Computed values

| Crystal | Case | Method | Remark | Conduction band minimum below the vacuum level [eV] |
|---|---|---|---|---|
| SnBiSbS4 | sheet, parallel-stacked bilayer, S on top of Sb | rev-vdW-DF2 | doubtful | 5.34 |